Calculated properties

α-quartz SiO₂ (P3₂21, No. 154), Zr on the Si site (Zr_Si), atoms exchanged with reservoirs of the pure elements
functional: rev-vdW-DF2 with HSE06 band edges
remark: not converged with the cell's size; not checked against measurements
E_form (EF at midgap): -0.72 eV
energetically most favorable charge state, Fermi level halfway between VBM and CBM: 0.00 e

loss of NH₂ from ZnCl(NH₂) to give ZnCl in the gas phase
functional: r²SCAN-D4//ωB97X-D3(BJ)
remark: not checked against measurements
bond dissociation energy at 0 K: 3.33 eV